According to B2GP-PLYP-D3(BJ)//ωB97X-D3(BJ), the gas-phase ion-pair formation e⁻ + IMe → C5H7N2⁺ (SMILES [CH2]n1[c-][n+](C)cc1) + H⁻ + e⁻ (parent molecule: 1,3-dimethylimidazol-2-ylidene) (remark: not checked against measurements) has a thermochemical threshold energy at 0 K of 10.20 eV.
According to CCSD(T)//ωB97X-D3(BJ), the gas-phase ion-pair formation e⁻ + BuPO3H2 → CH3CH2CH2CH2P(O)OH⁺ + OH⁻ + e⁻ (parent molecule: butylphosphonic acid) (remark: not checked against measurements) has a thermochemical threshold energy at 0 K of 10.49 eV.
According to PBE0-D3(BJ)//ωB97X-D3(BJ), neutral loss of SH on electron ionization of gaseous Nb(SH)₃ (products: Nb(SH)₂⁺ + SH + 2 e⁻) (remark: not checked against measurements; the neutral has a lower form) has a thermochemical threshold energy at 0 K of 10.83 eV.
According to CCSD(T)//ωB97X-D3(BJ), the gas-phase dissociative electron attachment e⁻ + GaH2(SMe) → GaH(SMe)⁻ + H (remark: not checked against measurements) has a thermochemical threshold energy at 0 K of 1.63 eV.
According to PBE0-D3(BJ)//ωB97X-D3(BJ), the electron-induced dipolar dissociation of gaseous CuF(NH₂) into CuF⁺ and NH₂⁻ (remark: not checked against measurements) has a thermochemical threshold energy at 0 K of 12.46 eV.
At the PBE0-D3(BJ)//ωB97X-D3(BJ) level, the gas-phase ion-pair formation e⁻ + iBu → Me2C=CH2⁺ + H⁻ + e⁻ (parent molecule: isobutyl radical) (remark: not checked against measurements) shows a thermochemical threshold energy at 0 K of 9.59 eV.
According to ωB97M-V//ωB97X-D3(BJ), the gas-phase ion-pair formation e⁻ + ZnMe(iPr) → Zn(iPr)⁺ + CH3⁻ + e⁻ (remark: not checked against measurements) has a thermochemical threshold energy at 0 K of 9.74 eV.
At the r2SCAN-D4//ωB97X-D3(BJ) level, the gas-phase dissociative ionization e⁻ + PtMe2(cod) → PtMe(cod)⁺ + CH3 + 2 e⁻ (cod: 1,5-cyclooctadiene) (remark: not checked against measurements) shows a thermochemical threshold energy at 0 K of 8.79 eV.
According to ωB97M-V//ωB97X-D3(BJ), the gas-phase dissociative electron attachment e⁻ + Zr(CH2tBu)Cl3 → ZrCl3 + CH2tBu⁻ (remark: not checked against measurements) has a thermochemical threshold energy at 0 K of 2.78 eV.
At the CCSD(T)//ωB97X-D3(BJ) level, the ionizing collision of an electron with a free HOF molecule producing OF + H⁺ + 2e (remark: not checked against measurements) shows a thermochemical threshold energy at 0 K of 17.82 eV.
At the B2GP-PLYP-D3(BJ)//ωB97X-D3(BJ) level, the gas-phase dissociative ionization e⁻ + GaMe2(acac) → GaMe2 + acac⁺ (rearranged) + 2 e⁻ (acac: acetylacetonato) (remark: not checked against measurements) shows a thermochemical threshold energy at 0 K of 13.18 eV.